Computed values

LaAu2GaSn (space group No. 129), (100) surface plane, 9.1 Å thick film by hybrid DFT (HSE06) (remark: doubtful: it includes the strain energy of another functional's geometry) => surface energy γ 1.03 J/m²
NaAlSi (space group No. 129), (100) surface plane, 6.2 Å thick film by PET-OMAD-S (machine-learned potential) => surface energy γ 0.71 J/m²
Y3CuGa2Al3 (space group No. 189), (10-10) surface plane, 12.0 Å thick film by HSEsol (remark: doubtful: it includes the strain energy of another functional's geometry) => surface energy γ 1.49 J/m²
MoPt (space group No. 51), (110) surface plane, 7.0 Å thick film by DFT (LDA) (remark: doubtful: it includes the strain energy of another functional's geometry) => surface energy γ 3.27 J/m²